DFT results

Calculations on Ba5SSe4 (space group Immm) (+2.4% uniaxial strain along [010], other dimensions held) with optPBE-vdW yield a computed band gap Eg of 2.08 eV.